crystal	case	functional	remark	out-of-plane distance between metal-ion layers 7 and 8, numbered from the termination with the higher vacuum level [Å]
slab model of the tetragonal Hf0.5Zr0.5O2 (112) surface (P42/nmc, free-standing, 8 cation layers)	indices based on a 3.6 × 3.6 × 5.2 Å unit cell, alternating Hf/Zr layers, 1 substitution(s) of 2 F for one O per 37 Å² on each side	r²SCAN+rVV10	not checked against measurements; it may have no barrier to the lower form; only metastable	1.626